K1 Nb1 O3 (Amm2), +1.6% equibiaxial strain in (010) by PBEsol -> elastic strain energy 6.608 meV per atom, average in-plane stress (σxx + σyy)/2 (tensile > 0) 4.985 GPa
1T-SnSe2 (P-3m1), under biaxial strain of +3% in the (0001) plane, other dimensions fixed by r²SCAN+D3(BJ) -> elastic strain energy 19.08 meV per atom, average in-plane stress (σxx + σyy)/2 (tensile > 0) 3.663 GPa
Ge3 Hf3 N8 (R-3m), +1.5% equibiaxial strain in (11-20) by SevenNet-0 (machine-learned potential) -> elastic strain energy 5.948 meV per atom, average in-plane stress (σxx + σyy)/2 (tensile > 0) 5.358 GPa
Al1 B2 Ba1 Ga1 O7 (R3), [11-20] axis strained uniaxially by +2.4% by r2SCAN -> elastic strain energy 3.130 meV per atom, uniaxial stress σ (positive in tension) 2.941 GPa
Ga4 S5 Se3 (P1), under biaxial strain of +2.4% in the (001) plane, other dimensions fixed by PBEsol -> elastic strain energy 5.679 meV per atom, average in-plane stress (σxx + σyy)/2 (tensile > 0) 1.556 GPa
Au3Cu (Pm-3m), -4.5% uniaxial strain along [111], other dimensions held by r2SCAN -> elastic strain energy 22.57 meV per atom, uniaxial stress σ (positive in tension) -11.26 GPa
wurtzite InP (P63mc), [1-100] axis strained uniaxially by -0.75% by Vashishta (force field) -> elastic strain energy 0.367 meV per atom, uniaxial stress σ (positive in tension) -0.603 GPa
2H-WS2, +2.25% [0001]/[1-100] shear strain by PET-MAD-S 1.6+D3(BJ) (machine-learned potential) -> elastic strain energy 0.424 meV per atom, stress in shear 0.294 GPa
TiZn2Si (P4/mmm), -1% biaxial strain in the (001) plane by MACE-MPA-0 (machine-learned potential) -> elastic strain energy 2.172 meV per atom, average in-plane stress (σxx + σyy)/2 (tensile > 0) -2.460 GPa
S1 Se1 Sn1 (I41md), [110] axis strained uniaxially by +1.5% by r2SCAN -> elastic strain energy 0.847 meV per atom, uniaxial stress σ (positive in tension) 0.717 GPa
Ta2Co (I4/mcm), +2% biaxial strain in the (110) plane by PBEsol -> elastic strain energy 11.51 meV per atom, average in-plane stress (σxx + σyy)/2 (tensile > 0) 5.733 GPa
HfZrMn4 (F-43m), -0.5% uniaxial strain along [110] by HSE06 (remark: doubtful) -> elastic strain energy 0.246 meV per atom, uniaxial stress σ (positive in tension) -0.890 GPa